DFT results

Crystal  Space group  System  Theory  Remark  Net moment [μB per atom]
(110)-oriented MnFeNi surface  Pmmm, orthorhombic  6.0 Å thin film  PBEsol  doubtful  0.76
MnCoSn2  Fm-3m  (110) surface, 6.7 Å film  PBEsol  not the ground state  1.04
(110)-oriented ScHfCo2 surface  Fm-3m, cubic  6.7 Å thin film  PBE  -  0.00
1T-CrTe2  P-3m1, trigonal  2D slab, layer count 4  rev-vdW-DF2  -  0.81